[HSE06+D3] S7SeSn3Ti (Pm): calculated direct gap Eg,dir = 1.469 eV